Simulation summary

When lanthanum titanium tantalum oxide (LaTiTa3O11) (space group C2, monoclinic) is calculated with r²SCAN, the bulk modulus K is 184 GPa.
We ran r²SCAN on the Sr-Nb-Ir compound SrNb2Ir2 (space group I4/mmm, tetragonal) and found that its bulk modulus K is 141 GPa.